Computed values

GaN with dual cation substitution by Ca (25%) and Sn (25%) in the layered-hexagonal (h-BN-type) phase, layers held planar, zero pressure, one Ga24Ca12Sn12N48 SQS | r2SCAN+rVV10 (remark: not checked against measurements) | a: 3.588 Å | lattice parameter c: 4.707 Å
HfSiO4 (space group I41/amd), Al on Si's site next to interstitial H, charge +1, spin 1/2, about C1 symmetry | DFT-HSE06 | net unpaired spin on all aluminum atoms combined: 0.00 electrons | net unpaired spin on all hydrogen atoms combined: 0.00 electrons | net unpaired spin on all hafnium atoms combined: -0.02 electrons | net unpaired spin on all oxygen atoms combined: 1.02 electrons | net unpaired spin on all silicon atoms combined: 0.00 electrons
gaseous CrS3, name: chromium trisulfide | binary-encounter-Bethe (BEB) theory on G0W0 levels//ωB97X-D3(BJ) (remark: not checked against measurements; spin-contaminated) | peak total electron-impact ionisation cross-section: 14.9 Å² | electron energy E_max at peak ionization cross section: 66 eV
clean InAs(110) surface, surface In atom (bonded to 3 As, and to O of the adsorbate; 0.6 Å below the adsorbate-free surface's top heavy atom; one of 2 alike) beside the adsorbed product of the step MoO2Cl2 → MoO2Cl* + Cl*, surface coverage 0.64 nm⁻² | PBEsol ΔSCF on r2SCAN+rVV10 geometries (remark: its lab check passed, but had no case like this; its calibration, in a metal, may not carry over; the product may have lower forms) | In 3d5/2 binding energy (referenced to the vacuum level of the adsorbate-free surface, calibrated to one measured line): 448.99 eV
GaAs (gallium arsenide), nitrogen substituting for arsenic complexed with silicon substituting for gallium (NAs–SiGa), Cs geometry, charge q = -1 | DFT-r2SCAN | Si-N bond distance at the defect in the 64-site cell with one k-point: 1.721 Å | net integrated spin magnetization: 0 Bohr magnetons
Al(CH3)2 adsorbed on the mixed aluminum/scandium-terminated (111) face of Al3Sc already covered with 4.3 N(CH3)2 species per square nanometer, slab cell with a surface area of 1.16 nm² | RPBE//rev-vdW-DF2 (remark: the same calculation in rev-vdW-DF2 missed its lab check on clean surfaces) | reaction energy of formation from solid aluminum, gaseous CH4 and gaseous H2: 1.64 eV | E_ads − E_ads(clean surface), positive if weaker: 0.73 eV
unsupported 4-cation-layer Hf0.5Zr0.5O2 (110) slab cleaved from the centrosymmetric orthorhombic Pbcn phase, 2 H2O adsorbed on each side of the slab per 39 Å² cell, Hf and Zr on alternating planes, indexed to a 5.0 × 5.7 × 5.2 Å bulk cell | one-shot HSE06 on r2SCAN+rVV10 orbitals and geometries (remark: the same calculation in r2SCAN+rVV10 missed its lab check) | surface energy per unit area (mean of both faces, relative to the crystal and free H2O at 0 K): 0.00 J m⁻² | E_ads per H2O on the clean slab (negative if exothermic): -1.740 eV
amorphous oxide of Ga and Zn in the atomic ratio 1:2, Zn atom (bonded to 4 O; 3.25 Å from the defect) at an O vacancy (charge +2; the missing O was bonded to 1 Ga and 2 Zn; nearest metals Zn at 2.4 Å, Ga at 2.4 Å, Zn at 3.0 Å, Zn at 3.2 Å and Zn at 3.5 Å) | DFT-r2SCAN (remark: such values missed their lab check; a learned potential made the glass) | C_Q(⁶⁷Zn): 17.2 MHz | asymmetry parameter η of the electric field gradient tensor: 0.52
CoSi (cobalt monosilicide) (space group P213), freestanding 1.1 nm (100) film, 20 atomic planes, top and bottom both Co/Si-terminated, each 0.87 Å from the next Co/Si layer inward as cut, ordered overlayer of 5.2 N adatoms per nm² on the upper surface | RPBE on rescaled r2SCAN geometries (remark: this method missed its lab check on elements' work functions) | mean work function φ (upper and lower surfaces): 5.00 eV
a Si vacancy with added 4 H near the interface of SiO2 on the polar faces of 4H-SiC, 0.7 Å into the 4H-SiC from interface 1, the Si face, (0001), of 4H-SiC against SiO2 | DFT-HSE06 (remark: one site in one model; the defect moves or rebonds away from this site; its depth differs with its charge) | total spin magnetic moment (q = +4): 0.00 Bohr magnetons
Ta(CH3)3Cl2_ad → Ta(CH3)2Cl2_ad + CH3_ad on H-precovered Al3Ta(110) (Al-term., 17.2 H_ad/nm²), slab cell with a surface area of 1.4 nm² | optB88-vdW//rev-vdW-DF2 (remark: the same calculation in rev-vdW-DF2 missed its lab check on clean surfaces' barriers; the surface itself rearranges; the layer rearranges into a higher form than its reference, and a lower one may exist; the search may have missed a lower arrangement of the layer; may include a further rebuilding of the surface; any barrier to entering the layer is left out; only an estimate, as no saddle converged; DFT didn't follow the whole path) | transition-state energy referenced to the vapour-phase reactant: 0.22 eV
α-cristobalite SiO2(101) surface with 4.9 single silanol groups per nm², band of the O-H stretch of OH bonded to Zr (the 3rd highest in wavenumber of 3 such; one mode per cell) at the reacting site before the step Zr-O-H* + HfCl4 → Zr-O-HfCl3* + HCl (earlier: ZrCl4 binds at O-H and loses Cl as HCl, then H2O replaces the grafted group's Cl with OH, releasing HCl (three times)), 1.6 nm² per periodic cell | rev-vdW-DF2 (remark: not checked against measurements) | integrated IR absorption intensity per cell, polarised along the surface normal: 16 km/mol
amorphous InGaZnO_x (In/Ga/Zn molar ratio 3/1/1), In atom (bonded to 6 O at 2.07 to 2.34 Å), sample 6, generated by quenching, no defect introduced | HSE06 on r2SCAN geometries (remark: such values missed their lab check, which had only other elements; a learned potential made the glass) | ¹¹⁵In quadrupolar coupling constant C_Q: -247 MHz
bare monoclinic HfO2(-111), Cl atom (in Cl3Si; bonded to Si) of the adsorbed product of the step SiCl3* → SiCl2* + Cl* (earlier: Si2Cl6 dissociates at its bond to SiCl3; SiCl3 = trichlorosilyl), coverage 0.76 per nm² | r2SCAN on r2SCAN+rVV10 geometries (remark: the product may have lower forms) | Cl Bader charge (ground state): -0.74 e | final-state partial charge on Cl from Bader analysis, including the charge of the core hole: 0.01 e | Bader electron gain ΔN of the adsorbate in response to core ionization (overestimates the transferred charge): 0.22
hydroxylated anatase TiO2(001), with 4.7 terminal OH per nm², F atom (bonded to Ti of the surface; one of 2 alike) of reacted NF3 (split into NO (with O from the slab, with no bond to the surface) and 3 × F (on Ti)), coverage 0.78 per nm² | r2SCAN ΔSCF on r2SCAN+rVV10 geometries (remark: not checked against measurements; the real surface's full reconstruction is left out; other products may be lower) | ΔBE(F 1s) vs. F bonded to N in NF3(g): -4.84 eV | F 1s CLS in the initial-state approximation, relative to F bonded to N in isolated NF3 molecules: -2.26 eV | final-state contribution to the F 1s core-level shift relative to F bonded to N in gas-phase NF3: -2.58 eV
Nb4N3 (space group I4/mmm), Sn migration by the vacancy mechanism, on Nb's site, paired with a vacancy of Nb | DFT-r2SCAN | net atomic charge of Sn from Bader analysis, lowest-energy state: 0.24 e | local magnetic moment on Sn in the most stable configuration: 0 Bohr magnetons | ground-state relaxation volume: 0.6 Å3 | shortest Sn-N distance in the lowest-energy state: 2.22 Å
P-substituted Si site at the coincidence heterointerface of Si-terminated CoSi2(111) with body-centered cubic Ta(110), minimum-energy site, one solute / 1.22 nm², 5:8 surface supercell match, θ = 24.7°, Ta strains 0.5% and -1.5% | DFT-r2SCAN (remark: an idealized interface, with no sites tried inside the Ta) | shortest P–Co interatomic distance involving the solute: 2.11 Å | shortest P–Ta interatomic distance involving the solute: 2.38 Å | shortest P–Si interatomic distance involving the solute: 2.52 Å | Bader charge of the phosphorus solute: -0.76 e | Voronoi polyhedral volume of the P solute atom: 13.3 Å3
niobium (110) surface, bare before adsorption, with 13.0 × 10¹⁴ I atoms/cm² adsorbed, removal of one surface atom as NbI5(g), 0.92 nm² slab cell | r2SCAN+rVV10 (remark: not checked against measurements; a rebuilt layer, which a real surface needn't reach; an upper bound) | ΔE_rem (minimum over sites found, any ligands supplied by the surface): 2.19 eV
fluorinated bixbyite In2O3(111), with 3.4 F per nm², reaction In(NH2)2* + F* + NH3(g) → In(NH2)3* + HF(g) at a top In atom (originally bonded to 3 O and 3 F), 1.78 nm² cell | rev-vdW-DF2//r2SCAN+rVV10 (remark: not checked against measurements) | ligand uptake energy (negative = exothermic): 0.82 eV
monoclinic zirconia, carbon substituting for oxygen complexed with strontium substituting for zirconium (CO–SrZr), q = +2, 3-fold coordinated O site, host O–Zr bond lengths 2.05–2.16 Å | DFT-r2SCAN (remark: such values missed their lab check) | O 1s EB(defective) − EB(pristine) in the initial-state picture for an atom 4.9 Å from the defect centre: 0.14 eV | O 1s EB(defective) − EB(pristine) in the initial-state picture for an atom 5.3 Å from the defect centre: 0.63 eV | O 1s binding energy shift from the defect-free crystal in the initial-state approximation, for one atom 5.8 Å from the defect centre (lower value of 2 site types at this distance): 0.56 eV | O 1s BE shift vs. defect-free bulk in the initial-state approximation (single atom 5.8 Å from the defect centre, higher-valued of 2 environments at this distance): 0.68 eV
substitutional Si on an Hf site with added H near the amorphous HfO2/amorphous InGaZnO4 interface, a-HfO2 side of interface 1, d = 2.6 Å | DFT-HSE06 (remark: one site in one model; its depth differs with its charge; not checked against measurements) | binding energy relative to interstitial H 5.6 Å into amorphous HfO2, bound positive, Fermi level at the amorphous InGaZnO4 conduction band edge: 0.55 eV
gas-phase proton-transfer reaction NiClF + HF → NiF2 + HCl | ωB97X-D3(BJ) | S(products) − S(reactants) at 298 K and 1 bar: -5.1 J/(mol K) | zero-point energy correction to the reaction enthalpy: -4.4 kJ/mol
amorphous In-Ga oxide (In:Ga = 1:2), Ga atom (bonded to 4 O; 3.58 Å from the defect) at an O vacancy (charge +2; the missing O was bonded to 1 In and 2 Ga; nearest metals Ga at 1.8 Å, In at 2.1 Å, Ga at 2.6 Å, Ga at 3.2 Å and In at 3.3 Å) | LAK on r2SCAN geometries (remark: such values missed their lab check; a learned potential made the glass; includes a lasting rearrangement of the glass) | quadrupole interaction constant C_Q of the ⁷¹Ga nucleus: 17.0 MHz
amorphous Ga-Zn oxide (Ga:Zn = 2:1), O atom (bonded to 1 Ga and 2 Zn; 3.86 Å from the defect) at an O vacancy with one H 2.0 Å away (charge -1; as H on metal; the missing O was bonded to 2 Ga and 2 Zn; the metals nearest to the vacant site are Ga at 1.5 Å, Zn at 1.6 Å, Ga at 2.0 Å, Zn at 2.7 Å and Zn at 2.8 Å) | DFT-r2SCAN (remark: not checked against measurements; a learned potential made the glass; metals trap two of the electrons; without the cell's charged background, about 0.2 eV higher per unit of positive charge; with the core hole its sign may differ) | O 1s binding energy shift in the initial-state approximation, relative to the O mean in the pristine film: -0.20 eV | initial-state ΔBE(O 1s) vs. the same atom without the defect: 0.19 eV